Calculated properties

a learned potential (on structures that it relaxed and DFT didn't) predicts that La2Pt2O7 [Fd-3m] (ion: O, by: vacancy, directions: 1) has an O vacancy migration barrier along the lowest-energy path (machine-learning potential) of 1.49 eV.